crystal	space group	case	functional	remark	minimum stable charge state [e]
corundum-type Ga2O3	-	Sr on the Ga site	HSE06 hybrid DFT	a further charge may be stable; not checked against measurements	-1
wurtzite BeO	-	Fe on the Be site	DD-RSH-CAM	a further charge may be stable; this method missed its lab check	-4
ZnTe	F-43m	Nb on Zn's site	r²SCAN+rVV10 with HSE06 band edges	a charge may not be stable	-1
2H-MoTe2	P63/mmc	interstitial Fe	r²SCAN+rVV10 with HSE06 band edges	a lower state may be missing; a further charge may be stable; a charge may not be stable	-1
MgZn7Se8	F-43m	Ir on Zn's site, an ordered alloy, on the 4b site with 4 Se neighbours at a mean 2.47 Å	HSE06 hybrid DFT	-	-1
GaAl7N8	#8	interstitial Mn, alloy with an ordered atomic arrangement	r²SCAN with HSE06 band edges	a lower state may be missing; a charge may not be stable	-2
tetragonal MgF2	-	Br on the F site	HSE06 hybrid DFT	-	0.00
InAl3As4	#215	Ir on the Al site, alloy with an ordered atomic arrangement	HSE06 hybrid DFT	-	-2
MgZn3Se4	P-43m	Rh on Zn's site, an ordered alloy	r²SCAN with HSE06 band edges	-	-1
ferroelectric LiTaO3	-	Pd on the Ta site	r²SCAN with HSE06 band edges	a charge may not be stable; a further charge may be stable	-5
rhombohedral LaAlO3	R-3c	Y on Al's site	DD-RSH-CAM	a further charge may be stable	0.00